Simulation summary

When the (110) surface of CuP2 (P21/c) (7.1 Å film) is calculated with r2SCAN+D3(BJ) (remark: doubtful: it includes the strain energy of another functional's geometry), the specific surface energy is 1.1 J/m2.